Simulation summary

hybrid DFT (HSE06) predicts that a (100) surface slab of TaNb₂W₂Mo (thickness ≈ 10 Å, indices referred to the ordered cell, Co substituted for the outermost Mo) (remark: doubtful) has an electron work function of 3.6 eV.
hybrid DFT (HSE06) gives a (110) surface slab of TiRu₂Ni₃Al₄ (≈8-Å-thick layer) an electron work function of 4.6 eV.